Calculations on orthorhombic CaPdIn2 [Cmcm] with DFT-r2SCAN yield a width of the energy window where the principal components of Re ε differ in sign of 0.00 eV, a chroma of 1, a perceptual lightness L* of 77, a color coordinate a* of 0.00, a b* component in CIE L*a*b* color space of -1 and a minimum principal-axis plasma energy ħω_p,min of 4.16 eV.
With DFT-PBEsol, we obtain for tetragonal KSrRh4B4 [P4/mmm] a V/N of 17 Å3/atom.
Calculations on KNaSn2O3 [P1] with DFT-PBEsol yield a computed energy gap of 1.6 eV.
Calculations on trigonal K2Lu3Zn6Ge4 [P-3m1] with PBEsol, from the Fermi surface yield an average unscreened plasma frequency of 3.11 eV.